| formula | symmetry | method | Curie temperature [K] | mean field temperature [K] | Curie Weiss temperature [K] | magnon bandwidth [meV] | spin wave stiffness [meV Å²] | exchange stiffness [pJ/m] |
|---|---|---|---|---|---|---|---|---|
| TiCoIrSi | F4̄3m | r²SCAN | 241 | 277 | 277 | 84 | 300 | 4.6 |